{"formula": "WSiC2", "sg": "P3m1, no. 156", "case": "indium-on-tungsten substitution (site 2 of 2), with 12.5% indium", "xc": "DFT-PBEsol", "electronic density of states near the Fermi level (within about 0.4 eV) [states/eV per atom]": 0.357}